{"formula": "SrCuBi", "sg": "P-6m2", "xc": "r2SCAN", "K0 [GPa]": 47}
{"formula": "CaPbTe2", "sg": "P4/mmm", "case": "on the lattice of CaSnTe2", "xc": "r2SCAN", "K0 [GPa]": 48}
{"formula": "MoCoSi", "sg": "P4/nmm", "xc": "r2SCAN", "K0 [GPa]": 255}
{"formula": "Mg4La4CdAg3In4", "sg": "P-43m", "xc": "PET-OMat-S (machine-learned potential)", "K0 [GPa]": 50}
{"formula": "Cr3Si-type Mo3Sn", "xc": "r2SCAN", "K0 [GPa]": 231}
{"formula": "MnIrCoAl", "sg": "P4/nmm", "xc": "PET-OMat-S (machine-learned potential)", "K0 [GPa]": 198}
{"formula": "RbBaAs", "sg": "P-62m", "case": "constrained to the KBaAs lattice", "xc": "r2SCAN", "K0 [GPa]": 33}
{"formula": "FeIr2", "sg": "Fmmm", "xc": "PET-OMat-S (machine-learned potential)", "K0 [GPa]": 293}
{"formula": "Ir7Ni", "sg": "Fm-3m", "xc": "PBEsol", "K0 [GPa]": 364}
{"formula": "InAsS", "sg": "C2/m", "xc": "r2SCAN+D3(BJ)", "K0 [GPa]": 21}
{"formula": "Ba5Mg6", "sg": "P-6m2", "xc": "HSE06", "K0 [GPa]": 16}
{"formula": "Mn5FeCo4", "sg": "P4/mmm", "xc": "r2SCAN", "remark": "doubtful", "K0 [GPa]": 171}